DFT results

clean TiN(100), reaction LaCp3 → C15H14La* + H* (by C-H scission, on the surface's metal atoms; LaCp3 = tris(cyclopentadienyl)lanthanum) at a full inhibitor layer of aniline (bound by aniline → C6H6N* + ½ H2; 4.5 per nm²), supercell area 1.78 nm², p$_{gas}$ = 10 Pa
functional: transition-state theory on r2SCAN+rVV10
remark: not checked against measurements; assumes that the H is carried off; its electronic state is in doubt; other bonds change too; with estimated vibrations
log10 of the net rate per site in s⁻¹ at 150 °C, for this reaction in the absence of competing ones: -25.3
log10 of the net rate per site in s⁻¹ at 250 °C, for this reaction in the absence of competing ones: -20.7
log10 of the net rate per site in s⁻¹ at 350 °C, for this reaction in the absence of competing ones: -17.6

bare Cu(100) slab, reaction HfCp(NMe2)3 → Hf(C5H5)(NMe2)2* + NMe2* (HfCp(NMe2)3 = (cyclopentadienyl)tris(dimethylamido)hafnium), supercell area 1.01 nm², p$_{gas}$ = 10 Pa
functional: transition-state theory on r2SCAN+rVV10
remark: this method missed its lab check on sticking probabilities; crowded by its periodic images
log10(k_−1/s⁻¹) for the reverse step at 250 °C: 2.5

hydroxylated monoclinic HfO$_{2}$($\bar{1}$11) surface with 2.3 terminal and 2.3 bridging OH groups per nm², reaction O-H* + HfCl4 → O-HfCl3* + HCl at a full inhibitor layer of (dimethylamino)trimethylsilane (bound by SiMe3(NMe2) + H* → SiC3H9* + C2H7N; 3.1 per nm²), supercell area 1.31 nm², p$_{gas}$ = 10 Pa
functional: transition-state theory on ωB97M-V//r2SCAN+rVV10
remark: not checked against measurements; a higher saddle may lie on the way; an unconfirmed saddle; with estimated vibrations
log10 of the forward rate constant from the adsorbed state (s⁻¹) at 250 °C: -15.6

bare Mo(110) slab, MoO2Cl2 adsorbed on a full inhibitor layer of butyltrihydroxysilane (bound by Si(nBu)(OH)3 → SiC4H11O3* + ½ H2; 5.2 per nm²), cell footprint 1.54 nm²
functional: optB88-vdW//r2SCAN+rVV10
remark: not checked against measurements; includes a rearrangement of the surface; the adsorbed precursor is ionized, so this holds only at about one per cell; the reference layer relaxed to a lower form
non-dissociative adsorption energy (negative if bound): -0.99 eV

bare W(110) slab, reaction [C4H9S]* + MoO2Cl2 → Cl* + [C4H9S]MoO2Cl* at a full inhibitor layer of butanethiol (bound by BuSH → C4H9S* + ½ H2; 6.1 per nm²), supercell area 1.48 nm², p$_{gas}$ = 10 Pa
functional: transition-state theory on optB88-vdW//r2SCAN+rVV10
remark: not checked against measurements; from a constrained structure, not a true saddle; the adsorbed precursor is ionized, so this holds only at about one per cell; the top may be a constrained point on the way into the layer; with estimated vibrations
k$_{B}$ T² d ln k/dT for the reaction from the adsorbed state at 400 °C: 2.62 eV
log10 of the forward rate constant from the adsorbed state (s⁻¹) at 400 °C: -7.6

α-cristobalite SiO2(101) with 4.9 Si-H per nm², bis(cyclopentadienyl)ruthenium adsorbed, 1.63 nm² cell
functional: rev-vdW-DF2//r2SCAN+rVV10
remark: not checked against measurements
non-dissociative adsorption energy (negative if bound): -0.42 eV

amorphous Si3N4 with 4.3 NH2 and 4.3 NH per nm², carrying the product of Ru(PhEt)(Et-chd) → Ru(PhEt)* + Et-chd, reaction Ru(PhEt)* + H2 → RuH(PhEt·H)*, cell footprint 1.16 nm²
functional: rev-vdW-DF2//r2SCAN+rVV10
remark: not checked against measurements; a lower path may exist; a spin crossing wasn't calculated; its edge-sharing tetrahedra may be unusually reactive; its electronic state is in doubt; one patch of a glass that a learned potential made; the precursor's own reaction is doubtful; the reference surface relaxed to a lower form; the slab has a lower form; the surface rearranged as it relaxed
ΔE‡ relative to the separated reactants: 0.43 eV
maximum activation energy from any minimum along the reaction path: 1.71 eV

bare Ru(10-10), reaction Hf(NMe2)4 → Hf(NMe2)3* + NMe2* (Hf(NMe2)4 = tetrakis(dimethylamido)hafnium), 0.92 nm² cell
functional: rev-vdW-DF2//r2SCAN+rVV10
remark: not checked against measurements; its electronic state is in doubt; r2SCAN+rVV10's magnetism here may be an artefact
energy of the adsorbed products relative to the separated reactants, with surface annealing: -4.02 eV

non-crystalline RuO$_{2}$ skin on Ru(0001) carrying 3.8 OH groups per nm² (native oxide of ruthenium, modelled), reaction O-H* + MoO2Br2 → O-MoO2Br* + HBr, supercell area 1.57 nm², p$_{gas}$ = 10 Pa
functional: transition-state theory on r2SCAN+rVV10
remark: this method missed its lab check on sticking probabilities; includes a change of the surface's moments; one patch of a glass that a learned potential made; the adsorbed molecule has a nearly broken bond
k$_{B}$ T² d ln k/dT for the reaction from the adsorbed state at 250 °C: 1.11 eV
log10(A / s⁻¹) for the reaction from the adsorbed state at 250 °C: 13.6
log10 of the forward rate constant from the adsorbed state (s⁻¹) at 250 °C: 2.8

amorphous Al2O3 with 7.2 OH per nm², bis(acetylacetonato)dioxomolybdenum adsorbed on a full inhibitor layer of acetic acid (bound by AcOH + OH* → C2H3O2* + H2O; 5.4 per nm²), less one molecule per cell,, 1.11 nm² cell
functional: r2SCAN+rVV10
remark: not checked against measurements; one patch of a glass that a learned potential made; the reference layer relaxed to a lower form; the slab has a lower form
non-dissociative adsorption energy (negative if bound): -1.20 eV

Si$_{0.5}$Ge$_{0.5}$(100)-(2×1) slab with one H adsorbed on each atom of the surface dimers, reaction Si-H* + PH2(tBu) → Si-PH(tBu)* + H2 (PH2(tBu) = (tert-butyl)phosphine), supercell area 1.22 nm², p$_{gas}$ = 10 Pa
functional: transition-state theory on rev-vdW-DF2//r2SCAN+rVV10
remark: this method missed its lab check on sticking probabilities; one random arrangement of the alloy; with estimated vibrations
log10 of the net rate per site in s⁻¹ at 150 °C, for this reaction in the absence of competing ones: -16.8
log10 of the net rate per site in s⁻¹ at 250 °C, for this reaction in the absence of competing ones: -13.6
log10 of the net rate per site in s⁻¹ at 350 °C, for this reaction in the absence of competing ones: -11.4
log10 of the net rate per site in s⁻¹ at 450 °C, for this reaction in the absence of competing ones: -9.8

bare C54-TiSi2(001), MoCl5 adsorbed on a full inhibitor layer of bis(dimethylamino)dimethylsilane (bound by SiMe2(NMe2)2 → SiC4H12N* + C2H6N*; 1.3 per nm²), less one molecule per cell,, 1.57 nm² cell, gas at 10 Pa
functional: transition-state theory on r2SCAN+rVV10
remark: not checked against measurements; the slab has a lower form; with estimated vibrations
log₁₀ of the equilibrium fractional surface coverage of the undissociated molecule at 400 °C, reactions excluded: 0.0

a-MoO$_{3}$ with 4.1 OH/nm² (Mo native oxide model), reaction O-H* + HfCl4 → O-HfCl3* + HCl at a full inhibitor layer of pyridine (bound by pyridine → C5H4N* + H*; 2.0 per nm²), supercell area 1.46 nm², p$_{gas}$ = 10 Pa
functional: transition-state theory on optB88-vdW//r2SCAN+rVV10
remark: not checked against measurements; from a constrained structure, not a true saddle; its electronic state is in doubt; one patch of a glass that a learned potential made; with estimated vibrations
k$_{B}$ T² d ln k/dT for the reaction from the adsorbed state at 250 °C: 0.73 eV
log10 of the forward rate constant from the adsorbed state (s⁻¹) at 250 °C: 6.1

bare Pt(111) slab, reaction HfCl4 → HfCl3* + Cl* at a full inhibitor layer of butylphosphonic acid (bound by BuPO3H2 → PC4H10O3* + ½ H2; 4.8 per nm²), less one molecule per cell,, cell footprint 1.67 nm²
functional: r2SCAN+rVV10
remark: not checked against measurements; an unconfirmed saddle; the reference layer relaxed to a lower form
ΔE‡ relative to the separated reactants: -1.70 eV
activation energy from the adsorbed state: 0.85 eV
transition-state destabilization by the inhibitor (positive if raised), inhibited minus uninhibited surface at their respective best sites: -0.01 eV

Si(100)-(2×1), with one NH2 and one H on each dimer, and every NH2 on the same side of the row, reaction N-H* + HfCl4 → N-HfCl3* + HCl at a full inhibitor layer of butanethiol (bound by BuSH + NH2* → C4H9S* + NH3; 3.4 per nm²), less one molecule per cell,, 1.18 nm² cell
functional: ωB97M-V//r2SCAN+rVV10
remark: not checked against measurements; from a constrained structure, not a true saddle
ΔE‡ relative to the separated reactants: 0.03 eV
activation energy from the adsorbed state: 1.67 eV
transition-state destabilization by the inhibitor (positive if raised), inhibited minus uninhibited surface at their respective best sites: 0.55 eV

a-WO$_{3}$ with 4.1 OH/nm² (W native oxide model), reaction Mo(cht)(CO)3 → C10H7MoO3* + H* (by C-H scission; Mo(cht)(CO)3 = tricarbonyl(cycloheptatriene)molybdenum), supercell area 1.46 nm², p$_{gas}$ = 10 Pa
functional: transition-state theory on optB88-vdW//r2SCAN+rVV10
remark: r2SCAN+rVV10 missed its lab check on sticking probabilities; a higher saddle may lie on the way; an unconfirmed saddle; an upper limit; one patch of a glass that a learned potential made; other bonds change too; the product can fall back, so it assumes a further step that takes 1 s; with estimated vibrations
log10 of the net rate per site in s⁻¹ at 150 °C, for this reaction in the absence of competing ones: -19.1
log10 of the net rate per site in s⁻¹ at 250 °C, for this reaction in the absence of competing ones: -18.5
log10 of the net rate per site in s⁻¹ at 350 °C, for this reaction in the absence of competing ones: -18.0
log10 of the net rate per site in s⁻¹ at 450 °C, for this reaction in the absence of competing ones: -17.6

w-CoO(0001) with a bridging OH density of 5.7 × 10¹⁴ cm⁻² (Co native oxide model), tricarbonyl(trimethylenemethane)ruthenium adsorbed on a full inhibitor layer of (dimethylamino)trimethylsilane (bound by SiMe3(NMe2) + H* → SiC3H9* + C2H7N; 2.8 per nm²), less one molecule per cell,, supercell area 1.40 nm², p$_{gas}$ = 10 Pa
functional: transition-state theory on rev-vdW-DF2//r2SCAN+rVV10
remark: not checked against measurements; this method nearly closes the oxide's gap; with estimated vibrations
log₁₀ of the equilibrium fractional surface coverage of the undissociated molecule at 250 °C, reactions excluded: -8.3

adsorbate-free Mo(110) paired with beta-Si$_{3}$N$_{4}$(0001) having 6.0 OH and 6.0 NH per square nanometre, initial uptake of bis(ethylbenzene)molybdenum with no inhibitor, p$_{precursor}$ = 10 Pa
functional: transition-state theory on r2SCAN+rVV10 (no better than guessing on published processes)
remark: this method missed its lab check on sticking probabilities; first steps on ideal surfaces, not a film's selectivity; the limits are for a further step that takes 1 s or no time; the slab has a lower form; this approach missed its lab check on selectivity; uptake on Mo(110) may be too high; uptake on hydroxylated Si3N4 may be too low
lower limit of log10 of the uptake rate on Mo(110) over that on hydroxylated Si$_{3}$N$_{4}$ at 150 °C: 14.0
lower limit of log10 of the uptake rate on Mo(110) over that on hydroxylated Si$_{3}$N$_{4}$ at 250 °C: 12.3
lower limit of log10 of the uptake rate on Mo(110) over that on hydroxylated Si$_{3}$N$_{4}$ at 350 °C: 11.2
upper bound on log₁₀(r_Mo(110)/r_Si$_{3}$N$_{4}$) for hydroxylated Si$_{3}$N$_{4}$ at 150 °C: 16.5
upper bound on log₁₀(r_Mo(110)/r_Si$_{3}$N$_{4}$) for hydroxylated Si$_{3}$N$_{4}$ at 250 °C: 17.0
upper bound on log₁₀(r_Mo(110)/r_Si$_{3}$N$_{4}$) for hydroxylated Si$_{3}$N$_{4}$ at 350 °C: 16.5

bare Co(0001) slab, reaction CCTBA → Co2(CO)5(C6H10)* + CO* (CCTBA = dicobalt hexacarbonyl tert-butylacetylene), cell footprint 1.47 nm²
functional: r2SCAN+rVV10
remark: not checked against measurements
reaction energy with the products still adsorbed, referenced to the separated reactants: -4.27 eV

bare Rh(111) slab, tricarbonyl(trimethylenemethane)ruthenium adsorbed on a full inhibitor layer of aniline (bound by aniline → C6H6N* + ½ H2; 3.0 per nm²), less one molecule per cell,, cell footprint 0.99 nm²
functional: r2SCAN+rVV10
remark: not checked against measurements; r2SCAN+rVV10's magnetism here may be an artefact
non-dissociative adsorption energy (negative if bound): -0.84 eV